formula, space group, case, functional, remark, result
alpha-quartz SiO2, P3221, "Os atom occupying a Si lattice site (OsSi), net spin 1 μB at charge +1 and 0 μB at charge 0", HSE06 + one-dimensional multiphonon theory, "the spin is unsure; from an extrapolated curve; such values missed their lab check badly, and real capture can be far faster", "direct nonradiative multiphonon hole capture cross section at room temperature, initial charge state 0 4.3e-23 cm²; direct nonradiative multiphonon hole capture cross section at T = 150 K, initial charge state 0 1.3e-23 cm²; direct nonradiative multiphonon hole capture cross section at T = 450 K, initial charge state 0 1.9e-22 cm²; nonradiative hole capture coefficient at room temperature, direct multiphonon emission, for a centre initially in charge state 0 2.5e-16 cm³/s; E_a of the hole-capture cross-section σ_p(T) around 300 K (initial charge state q = 0) 0.07 eV"
zinc-blende GaAs, F-43m, "As on Ga's site next to interstitial H, in its lowest form at each charge", DFT-r2SCAN, -, "(+/−) charge transition level above the VBM 0.81 eV; pressure coefficient of the energy separation from the VBM up to the (+1/-1) level 5 meV/GPa; d(E_C − E_T)/dp, +1/-1 level 105 meV/GPa"
elementary step NH3* → NH2* + H* on C6H6-covered Mo(110) with 1.7 preadsorbed C6H6 per nm², -, 1.75 nm² cell, harmonic transition-state theory on RPBE//rev-vdW-DF2, -, "log10 of the rate constant of the forward reaction in s⁻¹ at 200 °C 7.3; log10 of the rate constant of the forward reaction in s⁻¹ at 300 °C 8.1; log10 of the rate constant of the forward reaction in s⁻¹ at 400 °C 8.7; log10 k_b (s⁻¹ per site, unit coverages) at 300 °C 1.1"
"Hf0.5Zr0.5O2:Ce (Pca2₁, Ce on 25% of cation sites)", -, "stress-free, one quasi-random Hf12Zr12Ce8O64 cell", DFT-r2SCAN, not checked against measurements, mean optical dielectric constant 5.40